First-principles data

Within HSE06, B on N's site in h-BN (P63/mmc) (at the measured lattice, charge +1, spin 1/2, about C1 symmetry, nucleus: B with 2 N at 1.41 to 1.44 Å and 1 B at 1.71 Å, 1.71 Å from the atom with the most spin) (remark: the state is in doubt; in a test radical the isotropic part was over 25% off the all-electron value) is found to have a ¹¹B Fermi contact term A_iso of 78.2 MHz and a dipolar hyperfine coupling T of ¹¹B (A∥ = a_iso + 2T) of 13.1 MHz.